Simulation summary

Calculations on a C atom (in a molecule with no bond to the surface; bonded to O and 2 C; one of 2 alike) of intact adsorbed 2,2,6,6-tetramethyl-3,5-heptanedione (enol) on α-cristobalite SiO2(101) surface with 4.9 single silanol groups per nm² (surface coverage 0.61 nm⁻²) with HSE06 ΔSCF on r²SCAN+rVV10 geometries (remark: not checked against measurements) yield a core-level C 1s binding-energy shift (relative to C bonded to O and 2 C in gaseous Hthd, a mean over 2 such atoms) of 0.42 eV.
Calculations on the C_O-Ca_Hf complex in baddeleyite-type hafnia (charge +2, on the O site with 3 Hf at 2.04 to 2.14 Å, atom: C with 2 O at 1.30 to 1.34 Å, 3 Hf at 2.45 to 2.78 Å and 1 Ca at 2.52 Å, part of the defect) with r²SCAN ΔSCF (remark: such values missed their lab check; less sure, as charge may have moved towards the hole) yield a C 1s binding energy minus that of interstitial carbon in charge state +4 of -3.51 eV and a final-state screening term in ΔE_B(C 1s) relative to C_i(q = +4) of -0.57 eV.